DFT results

Crystal, Space group, Theory, Mean plasma frequency [eV]
Nb₂PdSe₅, "C2/m, no. 12", "r²SCAN+rVV10, from the Fermi surface", 1.04
Cu₄KAs₂, "R3̄m, no. 166", "r²SCAN+rVV10, from the Fermi surface", 4.05
Au₃Pd₅Th₆, "R3, no. 146", "PBE, from the Fermi surface", 1.90
ZnSrSi, "P6₃/mmc, no. 194", "PBEsol, from the Fermi surface", 2.16
Y4Ge3, I-43d, "r²SCAN, from the Fermi surface", 0.63
Rh₃Te₄, "C2/m, no. 12", "r²SCAN, from the Fermi surface", 3.53
Mn2RhPd, Fm-3m, "r²SCAN, from the Fermi surface", 4.65
In₅Hf₂C, "R3̄m, no. 166", "r²SCAN+rVV10, from the Fermi surface", 5.09
Au₄Ti, "I4/m, no. 87", "r²SCAN, from the Fermi surface", 2.79
Cu₃Se₂S, "Amm2, no. 38", "r²SCAN, from the Fermi surface", 3.16
Zr₄P₃Te₂, "R3̄m, no. 166", "PBEsol, from the Fermi surface", 3.33
Lu3Ir, Pnma, "r²SCAN, from the Fermi surface", 2.21
ScRuB2, Pnma, "r²SCAN, from the Fermi surface", 1.97
GaAu₂Li, "Fm3̄m, no. 225", "r²SCAN, from the Fermi surface", 8.42
Nd₂SbTe₃, "P2₁/m, no. 11", "r²SCAN+rVV10, from the Fermi surface", 4.34
Pt₂PaCaP₂, "P3̄m1, no. 164", "r²SCAN, from the Fermi surface", 1.74
LiCaGe2, Pnma, "r²SCAN, from the Fermi surface", 2.78
Ni₂TiScP₂, "P2₁/m, no. 11", "r²SCAN, from the Fermi surface", 1.83
Hf3Mo3GeAs2, P-62m, "r²SCAN, from the Fermi surface", 2.38
Li₈OF₃, "R3̄m, no. 166", "r²SCAN+rVV10, from the Fermi surface", 3.94
TaSeS, "P3m1, no. 156", "r²SCAN, from the Fermi surface", 4.60
RaMo3Te3, P63/m, "r²SCAN+rVV10, from the Fermi surface", 2.29
VRu₂Si, "Fm3̄m, no. 225", "r²SCAN, from the Fermi surface", 2.18
Y2AlSi2, Immm, "r²SCAN, from the Fermi surface", 4.01